DFT results

F-covered GaAs(110) at a coverage of 1.5 F atoms/nm², starting from the clean surface (1.35 nm² cell) was studied in r2SCAN+rVV10 (remark: a rebuilt layer, which a real surface needn't reach; from a provisional projection), where its mean F-Ga ICOHP (added F bonded to 2 Ga) equals -4.31 eV and its mean F-Ga bond order ICOBI (added F bonded to 2 Ga) equals 0.41.